Task: estimate the r2SCAN result for monoclinic Ca2 F8 Ga1 In1 (P2/m, monoclinic).
Answer: shear modulus μ 13.3 GPa, modulus of elasticity in tension 36.9 GPa, Poisson ratio 0.39, ρ 3.74 g/cc, incompressibility K 50.6 GPa and Ranganathan–Ostoja-Starzewski anisotropy index 28

Task: estimate the r2SCAN+rVV10 result for trigonal Pd2 Se6 Te1 (P-31m, trigonal).
Answer: shear modulus μ 25.6 GPa, modulus of elasticity in tension 67.8 GPa, Poisson ratio 0.32, ρ 7.00 g/cc, incompressibility K 58.7 GPa and Ranganathan–Ostoja-Starzewski anisotropy index 2.5

Task: estimate the r2SCAN result for hexagonal Al1 Dy3 Ni1 S7 (P6_3, hexagonal).
Answer: shear modulus μ 39.1 GPa, modulus of elasticity in tension 98.8 GPa, Poisson ratio 0.26, ρ 5.47 g/cc, incompressibility K 69.7 GPa and Ranganathan–Ostoja-Starzewski anisotropy index 0.05

Q: What does r2SCAN+rVV10 give for orthorhombic Se1 Sn4 Te3 (Cmmm, orthorhombic)?
A: The shear modulus μ is 31.7 GPa, the modulus of elasticity in tension is 78.1 GPa, the Poisson ratio is 0.23, the ρ is 6.38 g/cc, the incompressibility K is 48.5 GPa and the Ranganathan–Ostoja-Starzewski anisotropy index is 2.3.

Q: What does r2SCAN give for orthorhombic Ga2 Mg2 Zn1 (Amm2, orthorhombic)?
A: The shear modulus μ is 22.0 GPa, the modulus of elasticity in tension is 58.6 GPa, the Poisson ratio is 0.33, the ρ is 4.72 g/cc, the incompressibility K is 57.1 GPa and the Ranganathan–Ostoja-Starzewski anisotropy index is 1.1.

Task: estimate the r2SCAN result for tetragonal Ag1 Cu1 Hg1 Se4 Si1 (I-4, tetragonal).
Answer: shear modulus μ 19.0 GPa, modulus of elasticity in tension 51.5 GPa, Poisson ratio 0.36, ρ 6.17 g/cc, incompressibility K 59.9 GPa and Ranganathan–Ostoja-Starzewski anisotropy index 0.79

Task: estimate the r2SCAN result for cubic Ni6 Sn1 Y12 (Im-3, cubic).
Answer: shear modulus μ 28.5 GPa, modulus of elasticity in tension 73.9 GPa, Poisson ratio 0.30, ρ 5.54 g/cc, incompressibility K 60.5 GPa and Ranganathan–Ostoja-Starzewski anisotropy index 0.02

Task: estimate the r2SCAN result for tetragonal Ge1 In1 Pd2 Sr1 (P4/nmm, tetragonal).
Answer: shear modulus μ 25.2 GPa, modulus of elasticity in tension 68.8 GPa, Poisson ratio 0.37, ρ 7.61 g/cc, incompressibility K 84.1 GPa and Ranganathan–Ostoja-Starzewski anisotropy index 0.69

Task: estimate the r2SCAN result for rhombohedral Ca3 La1 Ni8 (R3m, rhombohedral).
Answer: shear modulus μ 37.5 GPa, modulus of elasticity in tension 100 GPa, Poisson ratio 0.33, ρ 6.59 g/cc, incompressibility K 101 GPa and Ranganathan–Ostoja-Starzewski anisotropy index 0.28

Q: What does r2SCAN give for tetragonal Ag4 F5 Na1 (I4/m, tetragonal)?
A: The shear modulus μ is 14.1 GPa, the modulus of elasticity in tension is 39.6 GPa, the Poisson ratio is 0.40, the ρ is 6.66 g/cc, the incompressibility K is 63.3 GPa and the Ranganathan–Ostoja-Starzewski anisotropy index is 1.6.

Q: What does r2SCAN give for FeAgSn4 (I4/mcm)?
A: The shear modulus μ is 25.1 GPa, the modulus of elasticity in tension is 66.4 GPa, the Poisson ratio is 0.33, the ρ is 8.15 g/cc, the incompressibility K is 63.2 GPa and the Ranganathan–Ostoja-Starzewski anisotropy index is 1.5.

Task: estimate the r2SCAN result for orthorhombic Ag1 O4 Te1 (Pca2_1, orthorhombic).
Answer: shear modulus μ 54.6 GPa, modulus of elasticity in tension 140 GPa, Poisson ratio 0.28, ρ 6.80 g/cc, incompressibility K 104 GPa and Ranganathan–Ostoja-Starzewski anisotropy index 2.0